First-principles data

## LiNbO3-type ZnGeO<sub>3</sub>, Va<sub>O</sub>
DD-RSH-CAM results
remark: further charges may be stable
(+2/0) defect level above the top of the valence band: 3.81 eV
(+2/0) defect level below the bottom of the conduction band: 1.15 eV